{"compound": "La2Pd3TiGe4", "space_group": "C222", "system": "Pt incorporated on the Pd sublattice (5-fold site), 1 in 9", "method": "BEEF-vdW", "density of states within about 0.4 eV of the Fermi energy [states/eV per atom]": 0.526}
{"compound": "Ca2AlGa7", "space_group": "C222", "method": "HISS", "density of states within about 0.4 eV of the Fermi energy [states/eV per atom]": 0.182}
{"compound": "Ni2Cu4Al9", "space_group": "P-3m1", "system": "neutral Al antisite on the Cu site (next to 8 Al and 3 Cu), 45-atom cell", "method": "DFT-HSE06", "density of states within about 0.4 eV of the Fermi energy [states/eV per atom]": 0.222}
{"compound": "Mg4Ta3TiN8", "space_group": "R-3m", "system": "C incorporated on the N sublattice (next to 3 Mg, 2 Ta and 1 Ti), 1 in 16", "method": "r2SCAN+D3(BJ)", "density of states within about 0.4 eV of the Fermi energy [states/eV per atom]": 0.251}
{"compound": "Rh2CuSi", "space_group": "P4/mmm", "method": "r2SCAN+SOC", "density of states within about 0.4 eV of the Fermi energy [states/eV per atom]": 0.441}
{"compound": "Pd14AuBi", "space_group": "P4/mmm", "system": "neutral Pd monovacancy (site 1 of 5), 32-atom cell", "method": "TASK", "density of states within about 0.4 eV of the Fermi energy [states/eV per atom]": 1.180}
{"compound": "MnRh4NiGa2", "space_group": "P4/mmm", "method": "r2SCAN+rVV10", "density of states within about 0.4 eV of the Fermi energy [states/eV per atom]": 0.460, "spin polarization ratio near the Fermi energy [%]": -28.78, "max. atomic spin moment ms [μ_B]": 3.923}
{"compound": "BaSb3", "space_group": "C2/m", "system": "Sn incorporated on the Sb sublattice (3-fold site), 1 in 24", "method": "DFT-HSE06", "density of states within about 0.4 eV of the Fermi energy [states/eV per atom]": 0.118}
{"compound": "Y2Ir4GaGe3", "space_group": "P-4m2", "system": "neutral Ir monovacancy (site 3 of 3), 30-atom cell", "method": "SG4", "density of states within about 0.4 eV of the Fermi energy [states/eV per atom]": 0.482}
{"compound": "MgMnSn4", "space_group": "Fmmm", "system": "Cu incorporated on the Mn sublattice, 1 in 4", "method": "DFT-r2SCAN", "density of states within about 0.4 eV of the Fermi energy [states/eV per atom]": 0.450, "spin polarization ratio near the Fermi energy [%]": -1.67, "M_tot per cell [μ_B]": 2.555, "max. atomic spin moment ms [μ_B]": 3.747}
{"compound": "LiTiPtGa", "space_group": "P4/nmm", "method": "DFT (LDA)", "density of states within about 0.4 eV of the Fermi energy [states/eV per atom]": 0.453}
{"compound": "Ta4NbMo2", "space_group": "Cmmm", "method": "DFT-HSE06", "density of states within about 0.4 eV of the Fermi energy [states/eV per atom]": 0.658, "Hill-averaged shear modulus GH [GPa]": 48.85, "Young's modulus E in the Hill approximation [GPa]": 136.3, "highest zone-center phonon frequency of the computed cell [cm-1]": 322.2, "energy of mixing ΔE_mix (reference states: Ta4Nb3 and Ta4Mo3, both in space group P6/mmm) [meV atom⁻¹]": -9.082, "ν (Hill average)": 0.395}
{"compound": "Ti5Ge", "space_group": "Cmmm", "method": "r2SCAN+D3(BJ)-ATM+SOC", "density of states within about 0.4 eV of the Fermi energy [states/eV per atom]": 1.122}
{"compound": "Pt2CuAl3", "space_group": "P-4m2", "system": "Pd incorporated on the Pt sublattice, 1 in 8", "method": "DFT-r2SCAN", "density of states within about 0.4 eV of the Fermi energy [states/eV per atom]": 0.375}
{"compound": "awaruite (Ni3Fe)", "system": "Mn incorporated on the Ni sublattice, 1 in 24", "method": "r2SCAN+rVV10", "density of states within about 0.4 eV of the Fermi energy [states/eV per atom]": 0.615, "spin polarization ratio near the Fermi energy [%]": -56.85, "M_tot per cell [μ_B]": 45.03, "max. atomic spin moment ms [μ_B]": 3.547}
{"compound": "Hf2MoRu", "space_group": "P4/mmm", "system": "Ni incorporated on the Ru sublattice, 1 in 8", "method": "SG4", "density of states within about 0.4 eV of the Fermi energy [states/eV per atom]": 0.853}
{"compound": "HfPd2P2", "space_group": "P-3m1", "system": "neutral Hf antisite on the P site, 30-atom cell", "method": "MVS", "density of states within about 0.4 eV of the Fermi energy [states/eV per atom]": 0.462}
{"compound": "AgCu2Al", "space_group": "P4mm", "system": "neutral Ag monovacancy, 32-atom cell", "method": "DFT (LDA)", "density of states within about 0.4 eV of the Fermi energy [states/eV per atom]": 0.279}
{"compound": "Zn2In3", "space_group": "P63/mmc", "method": "DFT-PBEsol", "density of states within about 0.4 eV of the Fermi energy [states/eV per atom]": 0.370}
{"compound": "Nb4Pt", "space_group": "Fmmm", "system": "neutral Pt antisite on the Nb site (next to 10 Nb and 4 Pt), 35-atom cell", "method": "DFT-HSE06", "density of states within about 0.4 eV of the Fermi energy [states/eV per atom]": 0.801}
{"compound": "Ti2GaC", "space_group": "R-3m", "system": "neutral C antisite on the Ga site, 64-atom cell", "method": "DFT-PBEsol", "density of states within about 0.4 eV of the Fermi energy [states/eV per atom]": 0.413}
{"compound": "RuPtAl2", "space_group": "P4/mmm", "system": "neutral Pt antisite on the Al site, 32-atom cell", "method": "DFT-PBEsol", "density of states within about 0.4 eV of the Fermi energy [states/eV per atom]": 0.250}
{"compound": "Pd3In", "space_group": "Pm-3m", "system": "Be incorporated on the Pd sublattice, 1 in 24", "method": "DFT-PBEsol", "density of states within about 0.4 eV of the Fermi energy [states/eV per atom]": 0.606}
{"compound": "CoZnSb", "space_group": "F-43m", "method": "rMS-RPBEl", "density of states within about 0.4 eV of the Fermi energy [states/eV per atom]": 0.728}